Calculated properties

non-crystalline In–Ga–Zn oxide with [In]:[Ga]:[Zn] = 1:4:1, O vacancy (charge +1; the missing O was bonded to 3 Ga; nearest metals Ga at 1.8 Å, Ga at 2.0 Å, Ga at 2.2 Å, Ga at 3.1 Å and Zn at 3.1 Å) by r2SCAN (remark: not checked against measurements; a learned potential made the glass; it may ionize in a larger cell; this form is never the stable one in HSE06) → rms width of the whole ESR spectrum from In, Ga and H hyperfine coupling 96.7 mT, rms EPR linewidth ΔB$_{rms}$ (whole pattern, In, Ga and H hyperfine structure, top-contributing nucleus left out) 27.3 mT, spin participation ratio (as a fraction of a cell of about 170 atoms) 0.044